1. CaPtF6 (C2/m, No. 12): r2SCAN electron effective mass me* along the b direction 2.6 m_e, electron effective mass in a direction tilted 2 degrees from the c axis 3.0 m_e, conduction-band effective mass 2° off the bc-plane normal 7.7 m_e
2. Li4GdOsO6 (C2, No. 5): r2SCAN conduction-band effective mass along a 2.5 m_e, electron effective mass me* along the b direction 3.7 m_e
3. K3NaU3S8 (R-3m, No. 166): r2SCAN+rVV10 electron eff. mass (ab plane) 3.0 m_e
4. BeAl2S4 (I-4, No. 82): r2SCAN electron eff. mass (ab plane) 0.34 m_e, effective electron mass in the c direction 0.66 m_e
5. Zn2GaCr3Se8 (R-3m): r2SCAN electron eff. mass (ab plane) 0.22 m_e, effective electron mass in the c direction 0.28 m_e
6. CsInP (C2/m, No. 12): r2SCAN+rVV10 electron effective mass me* along the b direction 0.19 m_e, electron mass 9° off the [10−1] direction 0.44 m_e, electron mass 10° off the [101] direction 3.4 m_e
7. K2BaCaCl6 (P2_1/c, No. 14): r2SCAN+rVV10 electron effective mass me* along the b direction 0.43 m_e, conduction-band effective mass 3° off the bc-plane normal 0.45 m_e, electron effective mass in a direction tilted 3 degrees from the c axis 0.46 m_e
8. Cs3ScTa2O8 (P-3m1): r2SCAN electron eff. mass (ab plane) 1.0 m_e, effective electron mass in the c direction 13 m_e
9. Ag4TiSe4 (I-42m, No. 121): r2SCAN+rVV10 electron eff. mass (ab plane) 1.3 m_e, effective electron mass in the c direction 4.2 m_e
10. CoTeO4 (P2_1/c, No. 14): r2SCAN+U electron effective mass in a direction tilted 4 degrees from the c axis 0.38 m_e, conduction-band effective mass 4° off the bc-plane normal 0.45 m_e, electron effective mass me* along the b direction 0.49 m_e
11. K3NaMg2Sn2 (Pm, No. 6): r2SCAN electron effective mass me* along the b direction 0.20 m_e, electron mass 6° off the [10−1] direction 0.56 m_e, electron mass 6° off the [101] direction 1.3 m_e
12. Ba4In2Te2Se5 (P4/mbm, No. 127): r2SCAN+rVV10 electron eff. mass (ab plane) 4.9 m_e, effective electron mass in the c direction 1.1 m_e
13. Sm2(Se2O5)2(SeO3) (P2_1/c, No. 14): r2SCAN+rVV10 electron effective mass in a direction tilted 11 degrees from the a axis 3.0 m_e, electron mass 11° off the ab-plane normal 5.1 m_e, electron effective mass me* along the b direction 9.2 m_e
14. ScInS2 (R-3m, No. 166): r2SCAN electron eff. mass (ab plane) 0.85 m_e, effective electron mass in the c direction 0.88 m_e
15. RbHS3 (P2_1, No. 4): r2SCAN+rVV10 electron effective mass me* along the b direction 2.1 m_e, electron effective mass in a direction tilted 3 degrees from the c axis 2.7 m_e, conduction-band effective mass 3° off the bc-plane normal 5.0 m_e
16. LaOI (P4/nmm, No. 129): r2SCAN+rVV10 electron eff. mass (ab plane) 0.65 m_e, effective electron mass in the c direction 6.2 m_e
17. CrSnTaO6 (P-31c): r2SCAN+U electron eff. mass (ab plane) 2.7 m_e, effective electron mass in the c direction 1.9 m_e
18. Ca4N2HBr (R-3m, No. 166): r2SCAN electron eff. mass (ab plane) 0.86 m_e, effective electron mass in the c direction 1.1 m_e
19. Ca2VO4 (P2_1/c, No. 14): r2SCAN+U electron effective mass me* along the b direction 5.3 m_e, electron effective mass in a direction tilted 2 degrees from the a axis 9.2 m_e
20. Cs3Ho3US8 (R-3m, No. 166): r2SCAN+rVV10 electron eff. mass (ab plane) 3.2 m_e
21. Rb2PtCl4F2 (I4/mmm): r2SCAN+rVV10 electron eff. mass (ab plane) 0.59 m_e, effective electron mass in the c direction 16 m_e
22. BaCa2S3 (P-3m1): r2SCAN+rVV10 electron eff. mass (ab plane) 0.43 m_e, effective electron mass in the c direction 0.48 m_e
23. C19H14FNO2 (P-1, No. 2): r2SCAN+rVV10 electron mass 8° off the [110] direction 4.9 m_e, electron mass 17° off the [1−11] direction 14 m_e, electron mass 18° off the ab-plane normal 37 m_e
24. Sr4MgV3O12 (I4/mmm, No. 139): r2SCAN+U electron eff. mass (ab plane) 1.8 m_e, effective electron mass in the c direction 0.77 m_e